Computed values

formula; symmetry; theory; result
K1 O4 Te2 Ti5; No. 123; r²SCAN; enthalpy of formation -2.20 eV per atom
Al7 O13 Pb1 Tl3; No. 161; r²SCAN; "density 5.29 g/cc; formation energy ΔE_cp relative to the most competing phases 64 meV per atom; cohesive energy (E_coh) 5.55 eV per atom"